Calculated properties

r2SCAN+rVV10 run on OH-terminated a-SiO2, 4.1 OH/nm², etch step (*O)3SiF + HF(g) + NH3(g) → (*O)2SiF2 + *OH + NH3(g) (HF breaking the Si-O back bond, with NH3 as the proton's relay), Si site with initial d(Si–F) = 1.59 Å and d(Si–O) = 1.60, 1.63, 1.63 Å, 1.45 nm² supercell (remark: a proton is already shared or passed in the adsorbed state; one patch of a glass that a learned potential made; one site of one small amorphous model; the reference surface relaxed to a lower form; the surface is metastable, as it has a lower form) finished: ZPE correction to the coadsorption energy of the two reactant molecules before reaction = 0.21 eV